Computed values

Q: What does OFR2 give for Al2 Ir4 Mg1 Zn1 in I4/mmm, no. 139?
A: The cell volume per atom is 13.6 A^3/atom.

Q: What does N12 give for N-site Ni (Ni_N) in pyrite-type SiN₂ (1 out of 32)?
A: The total spin moment per cell is 1 μB and the largest on-site spin moment is 0.426 μB.

Q: What does SOGGA give for a neutral P-site vacancy (V_P) (next to 2 Al and 2 In) in Al7 As5 In1 P3 in Cm, no. 8 (supercell size: 48 atoms) (remark: doubtful)?
A: The total spin moment per cell is 0.256 μB and the largest on-site spin moment is 0.031 μB.

Task: estimate the vdW-DF2 result for Ca1 O8 V3 in C2/m, no. 12.
Answer: magnetic moment 0.08 Bohr magnetons per atom

Q: What does DFT-HSE06 give for Ge-site Ga (Ga_Ge) in Co2 Ge1 La2 Si1 in P4mm, no. 99 (1 out of 4)?
A: The electronic density of states near the Fermi level (within about 0.4 eV) is 0.417 states/eV per atom, the spin polarisation of the electronic states near the Fermi level is 4.80 %, the total spin moment per cell is 8.838 μB and the largest on-site spin moment is 1.618 μB.

Task: estimate the r2SCAN+D3(BJ) result for a two-dimensional structure of Ga3 In1 Se2 Te2 in Cm, no. 8 (1L).
Answer: directionally averaged hole effective mass (harmonic mean) 0.219 m0

Task: estimate the DFT-HSE06 result for a substitutional Zr impurity (Zr_W) (12-fold site) in beta-W (1 out of 32).
Answer: energy of substitution 1.56 eV

Q: What does DFT-r2SCAN give for C-site B (B_C) (site 4 of 5) in C5 Cr1 Mo2 W2 in Amm2, no. 38 (1 out of 25)?
A: The energy of substitution is 0.88 eV.

Q: What does DFT-PBEsol give for the (110) surface of Nb2CrRu in P4/mmm (4.4 Å film)?
A: The magnetic moment is 0.27 Bohr magnetons per atom.

Q: What does SG4 give for N-site C (C_N) (next to 4 Ti and 2 Zr) in Hf1 N6 Ti3 Zr2 in P2/m, no. 10 (1 out of 12)?
A: The electronic density of states near the Fermi level (within about 0.4 eV) is 0.397 states/eV per atom.

Q: What does DFT (LDA) give for Ti3Ni13 in P-6m2 (remark: doubtful: it includes the strain energy of another functional's geometry)?
A: The formation enthalpy is -0.37 eV atom⁻¹.

Q: What does DFT-PBEsol give for Ag1 Dy1 Te2(100) surface in P4̄2₁m, no. 113 (3.5 Å thick film)?
A: The electronic density of states near the Fermi level (within about 0.2 eV) is 1.763 states/eV per atom, the spin polarisation of the electronic states near the Fermi level is -77.08 % and the largest on-site spin moment is 4.570 μB.

Q: What does PET-MAD-S 1.6 (machine-learned potential) give for Pb1 S2 Se1 Sn2(100) surface in Cmc2₁, no. 36 (11.3 Å thick film)?
A: The γ_surf is 0.10 J m-2.

Task: estimate the DFT (LDA) result for the (010) surface of In4GaTe3Se2 in R3m (4.2 Å film).
Answer: WF 4.86 eV

Q: What does r2SCAN+rVV10 give for Ni substituting for Au in Ti2VAu in P4/mmm (1 in 8)?
A: The electronic density of states near the Fermi level (within about 0.4 eV) is 1.101 states/eV per atom.

Task: estimate the optB86b-vdW result for Al2 Ga1 P2 Sb1(010) surface in Cm, no. 8 (10.0 Å thick film) (remark: doubtful: it includes the strain energy of another functional's geometry).
Answer: γ_surf 0.84 J m-2